First-principles data

We ran HSE06 on an As–Zn defect pair (As(Si)–Zn(Si)) in diamond cubic silicon (charge 0, spin 1/2, about Cs symmetry, nucleus: Si with 3 Si at 2.33 to 2.36 Å and 1 Zn at 2.41 Å, with the most spin, mean of 2 alike) and found that its spin-up minus spin-down electron count in the atom's Voronoi cell is 0.174 electrons, its s-orbital spin population in the atom's PAW sphere is 0.009 electrons, its local p-channel spin population (PAW-sphere projection) is 0.073 electrons and its d-projected spin magnetization within the atom's PAW sphere is 0.002 electrons.

We ran HSE06 on a Ge–H defect pair (Ge(Si)–Hᵢ) in 4H-silicon carbide (4H polytype, charge 0, spin 1/2, on the quasi-cubic site of Si, about Cs symmetry, nucleus: Si with 4 C at 1.87 to 1.89 Å, 3.97 Å from the atom with the most spin, mean of 2 alike) (remark: this charge is never the stable one) and found that its spin-up minus spin-down electron count in the atom's Voronoi cell is 0.016 electrons, its s-orbital spin population in the atom's PAW sphere is 0.003 electrons, its local p-channel spin population (PAW-sphere projection) is 0.009 electrons and its d-projected spin magnetization within the atom's PAW sphere is 0.001 electrons.